{"compound": "amorphous InZnO_x (In/Zn = 1/3)", "system": "O atom (bonded to 1 In and 3 Zn; 3.43 Å from the defect) at interstitial H (charge -1; as a hydroxyl; nearest metals In at 2.4 Å, In at 2.5 Å, Zn at 2.6 Å, Zn at 2.8 Å and In at 3.0 Å)", "method": "DFT (r2SCAN)", "remark": "not checked against measurements; a learned potential made the glass; it may ionize in a larger cell; metals trap two of the electrons, and in HSE06 such forms are almost never as stable as charge +1; without the cell's charged background, about 0.2 eV higher per unit of positive charge; with the core hole its sign may differ", "initial-state oxygen 1s core-electron binding energy minus its mean value in the film without defects [eV]": 0.34, "O 1s binding energy shift in the initial-state approximation, relative to the same atom without the defect [eV]": -0.17}
{"compound": "melt-quenched amorphous InGaZnO4 (quench rate 3 K/ps)", "system": "O atom (bonded to 1 In, 1 Ga and 2 Zn; 2.80 Å from the defect) at an O vacancy with one H 2.2 Å away (charge -1; as H on metal; the missing O was bonded to 1 In, 1 Ga and 2 Zn; the metals nearest to the vacant site are Ga at 1.7 Å, Zn at 1.8 Å, Zn at 2.3 Å, In at 2.4 Å and Zn at 2.9 Å)", "method": "DFT (r2SCAN)", "remark": "not checked against measurements; a learned potential made the glass; metals trap two of the electrons, and in HSE06 such forms are almost never as stable as charge +1; without the cell's charged background, about 0.2 eV higher per unit of positive charge; with the core hole its sign may differ", "initial-state oxygen 1s core-electron binding energy minus its mean value in the film without defects [eV]": 0.54, "O 1s binding energy shift in the initial-state approximation, relative to the same atom without the defect [eV]": 0.23}
{"compound": "amorphous In-Zn oxide (In:Zn = 1:2)", "system": "O atom (bonded to 2 In and 2 Zn; 3.35 Å from the defect) at an O vacancy with one H 2.6 Å away (charge -1; as H on metal; the missing O was bonded to 2 In and 1 Zn; the metals nearest to the vacant site are Zn at 1.7 Å, In at 1.7 Å, In at 1.9 Å, In at 3.2 Å and Zn at 3.7 Å)", "method": "DFT (r2SCAN)", "remark": "not checked against measurements; a learned potential made the glass; metals trap two of the electrons, and in HSE06 such forms are almost never as stable as charge +1; without the cell's charged background, about 0.2 eV higher per unit of positive charge; with the core hole its sign may differ", "initial-state oxygen 1s core-electron binding energy minus its mean value in the film without defects [eV]": 0.29, "O 1s binding energy shift in the initial-state approximation, relative to the same atom without the defect [eV]": 0.19}
{"compound": "amorphous InGaZnO_x (In/Ga/Zn molar ratio 1/4/1)", "system": "O atom (bonded to 3 Ga; 2.94 Å from the defect) at an O vacancy holding two H (charge 0; as two H on metals; the missing O was bonded to 2 Ga and 1 Zn; nearest metals Ga at 1.8 Å, Ga at 2.4 Å, Zn at 2.6 Å, Ga at 3.0 Å and Ga at 3.6 Å)", "method": "DFT (r2SCAN)", "remark": "not checked against measurements; a learned potential made the glass; includes a lasting rearrangement of the glass; with the core hole its sign may differ", "initial-state oxygen 1s core-electron binding energy minus its mean value in the film without defects [eV]": 0.11, "O 1s binding energy shift in the initial-state approximation, relative to the same atom without the defect [eV]": -0.47}
{"compound": "amorphous InGaO_x (In/Ga = 1/5)", "system": "O atom (bonded to 1 In and 2 Ga; 3.34 Å from the defect) at an O vacancy holding two H (charge +2; as one H on metal and a hydroxyl; the missing O was bonded to 3 Ga; nearest metals Ga at 1.9 Å, Ga at 2.2 Å, Ga at 2.3 Å, In at 3.5 Å and Ga at 3.7 Å)", "method": "DFT (r2SCAN)", "remark": "not checked against measurements; a learned potential made the glass; without the cell's charged background, about 0.2 eV higher per unit of positive charge; with the core hole its sign may differ", "initial-state oxygen 1s core-electron binding energy minus its mean value in the film without defects [eV]": -0.03, "O 1s binding energy shift in the initial-state approximation, relative to the same atom without the defect [eV]": 0.14}
{"compound": "amorphous In-Zn oxide (In:Zn = 5:1)", "system": "O atom (bonded to 3 In and 1 Zn; 2.59 Å from the defect) at interstitial H (charge +1; as a hydroxyl; nearest metals In at 2.5 Å, In at 2.6 Å, In at 2.7 Å, In at 2.8 Å and In at 3.2 Å)", "method": "DFT (r2SCAN)", "remark": "not checked against measurements; a learned potential made the glass; without the cell's charged background, about 0.2 eV higher per unit of positive charge; with the core hole its sign may differ", "initial-state oxygen 1s core-electron binding energy minus its mean value in the film without defects [eV]": 0.66, "O 1s binding energy shift in the initial-state approximation, relative to the same atom without the defect [eV]": 0.41}
{"compound": "amorphous GaZnO_x (Ga/Zn = 1/1)", "system": "O atom (bonded to 2 Ga and 1 Zn; 3.07 Å from the defect) at an O vacancy (charge 0; the missing O was bonded to 2 Ga and 1 Zn; nearest metals Ga at 1.2 Å, Ga at 1.7 Å, Zn at 2.7 Å, Ga at 3.1 Å and Zn at 3.3 Å)", "method": "DFT (r2SCAN)", "remark": "not checked against measurements; a learned potential made the glass; with the core hole its sign may differ", "initial-state oxygen 1s core-electron binding energy minus its mean value in the film without defects [eV]": -0.27, "O 1s binding energy shift in the initial-state approximation, relative to the same atom without the defect [eV]": -0.12}
{"compound": "amorphous InGaZnO_x (In/Ga/Zn molar ratio 1/3/6)", "system": "O atom (bonded to 1 Ga and 3 Zn; 2.99 Å from the defect) at interstitial H (charge -1; as a hydroxyl; nearest metals Zn at 2.3 Å, Zn at 2.5 Å, Ga at 2.6 Å, Ga at 2.6 Å and Zn at 2.7 Å)", "method": "DFT (r2SCAN)", "remark": "not checked against measurements; a learned potential made the glass; it may ionize in a larger cell; metals trap two of the electrons, and in HSE06 such forms are almost never as stable as charge +1; without the cell's charged background, about 0.2 eV higher per unit of positive charge; with the core hole its sign may differ", "initial-state oxygen 1s core-electron binding energy minus its mean value in the film without defects [eV]": 0.14, "O 1s binding energy shift in the initial-state approximation, relative to the same atom without the defect [eV]": -0.14}
{"compound": "amorphous GaZnO_x (Ga/Zn = 2/1)", "system": "O atom (bonded to 3 Ga; 2.71 Å from the defect) at an O vacancy holding one H (charge +1; as H on metal; the missing O was bonded to 2 Ga and 1 Zn; nearest metals Ga at 2.1 Å, Zn at 2.4 Å, Ga at 2.5 Å, Ga at 2.6 Å and Zn at 3.2 Å)", "method": "DFT (r2SCAN)", "remark": "not checked against measurements; a learned potential made the glass; without the cell's charged background, about 0.2 eV higher per unit of positive charge; with the core hole its sign may differ", "initial-state oxygen 1s core-electron binding energy minus its mean value in the film without defects [eV]": -0.01, "O 1s binding energy shift in the initial-state approximation, relative to the same atom without the defect [eV]": -0.09}
{"compound": "amorphous GaZnO_x (Ga/Zn = 5/1)", "system": "O atom (bonded to 2 Ga and 1 Zn; 3.57 Å from the defect) at interstitial H (charge -1; as H on metal; nearest metals Ga at 1.7 Å, Zn at 1.7 Å, Ga at 3.0 Å, Ga at 3.1 Å and Ga at 3.2 Å)", "method": "DFT (r2SCAN)", "remark": "not checked against measurements; a learned potential made the glass; usually not the lowest form at this charge; includes a lasting rearrangement of the glass; without the cell's charged background, about 0.2 eV higher per unit of positive charge; with the core hole its sign may differ", "initial-state oxygen 1s core-electron binding energy minus its mean value in the film without defects [eV]": -0.22, "O 1s binding energy shift in the initial-state approximation, relative to the same atom without the defect [eV]": -0.03}
{"compound": "amorphous InGaO_x (In/Ga = 2/1)", "system": "O atom (bonded to 3 In and 1 Ga; 3.89 Å from the defect) at an O vacancy (charge 0; the missing O was bonded to 2 In and 1 Ga; nearest metals In at 1.7 Å, Ga at 1.9 Å, In at 2.4 Å, In at 3.4 Å and In at 3.4 Å)", "method": "DFT (r2SCAN)", "remark": "not checked against measurements; a learned potential made the glass; it may ionize in a larger cell; with the core hole its sign may differ", "initial-state oxygen 1s core-electron binding energy minus its mean value in the film without defects [eV]": 0.44, "O 1s binding energy shift in the initial-state approximation, relative to the same atom without the defect [eV]": -0.04}
{"compound": "amorphous InGaO_x (In/Ga = 3/1)", "system": "O atom (neighbours In at 2.12 Å (which has 5 O), In at 2.15 Å (5 O), In at 2.21 Å (5 O), In at 2.58 Å (7 O)), quenched structure 5, no defects", "method": "DFT (r2SCAN)", "remark": "not checked against measurements; a learned potential made the glass", "initial-state oxygen 1s core-electron binding energy minus its mean value in the film without defects [eV]": -0.40}
{"compound": "amorphous In-Zn oxide (In:Zn = 2:1)", "system": "O atom (bonded to 3 In and 1 Zn; 3.10 Å from the defect) at an O vacancy with one H 2.5 Å away (charge -1; as H on metal; the missing O was bonded to 4 In; the metals nearest to the vacant site are In at 1.6 Å, In at 1.9 Å, In at 2.4 Å, In at 2.6 Å and Zn at 3.6 Å)", "method": "DFT (r2SCAN)", "remark": "not checked against measurements; a learned potential made the glass; it may ionize in a larger cell; metals trap two of the electrons, and in HSE06 such forms are almost never as stable as charge +1; without the cell's charged background, about 0.2 eV higher per unit of positive charge; with the core hole its sign may differ", "initial-state oxygen 1s core-electron binding energy minus its mean value in the film without defects [eV]": -0.42, "O 1s binding energy shift in the initial-state approximation, relative to the same atom without the defect [eV]": -0.12}
{"compound": "amorphous InGaZnO_x (In/Ga/Zn molar ratio 2/3/1)", "system": "O atom (neighbours Ga at 1.90 Å (which has 4 O), Zn at 2.03 Å (4 O), In at 2.08 Å (4 O), In at 2.41 Å (5 O); 2.58 Å from the defect) at an O vacancy (charge +2; the missing O was bonded to 4 In; nearest metals In at 2.0 Å, In at 2.3 Å, In at 2.3 Å, In at 2.4 Å and Ga at 3.8 Å)", "method": "DFT (r2SCAN)", "remark": "not checked against measurements; a learned potential made the glass; includes a lasting rearrangement of the glass; without the cell's charged background, about 0.2 eV higher per unit of positive charge; with the core hole its sign may differ", "initial-state oxygen 1s core-electron binding energy minus its mean value in the film without defects [eV]": 0.97, "O 1s binding energy shift in the initial-state approximation, relative to the same atom without the defect [eV]": 0.80}
{"compound": "amorphous InGaZnO_x (In/Ga/Zn molar ratio 5/1/3)", "system": "O atom (bonded to 2 In and 1 Ga; 3.24 Å from the defect) at an O vacancy with one H 3.0 Å away (charge -1; as H on metal; the missing O was bonded to 1 Ga and 2 Zn; the metals nearest to the vacant site are Ga at 1.6 Å, Zn at 1.7 Å, Zn at 2.0 Å, Zn at 3.0 Å and Zn at 3.2 Å)", "method": "DFT (r2SCAN)", "remark": "not checked against measurements; a learned potential made the glass; it may ionize in a larger cell; metals trap two of the electrons, and in HSE06 such forms are almost never as stable as charge +1; without the cell's charged background, about 0.2 eV higher per unit of positive charge; with the core hole its sign may differ", "initial-state oxygen 1s core-electron binding energy minus its mean value in the film without defects [eV]": -0.14, "O 1s binding energy shift in the initial-state approximation, relative to the same atom without the defect [eV]": -0.29}
{"compound": "amorphous In-Ga-Zn oxide (In:Ga:Zn = 3:1:1)", "system": "O atom (bonded to 2 In and 2 Ga; to 2 In and 1 Ga without the defect; 3.38 Å from the defect) at interstitial H (charge -1; as a hydroxyl; nearest metals Ga at 2.5 Å, In at 2.7 Å, Ga at 2.7 Å, In at 2.9 Å and Ga at 3.1 Å)", "method": "DFT (r2SCAN)", "remark": "not checked against measurements; a learned potential made the glass; it may ionize in a larger cell; metals trap two of the electrons, and in HSE06 such forms are almost never as stable as charge +1; includes a lasting rearrangement of the glass; without the cell's charged background, about 0.2 eV higher per unit of positive charge; with the core hole its sign may differ", "initial-state oxygen 1s core-electron binding energy minus its mean value in the film without defects [eV]": 0.01, "O 1s binding energy shift in the initial-state approximation, relative to the same atom without the defect [eV]": -0.53}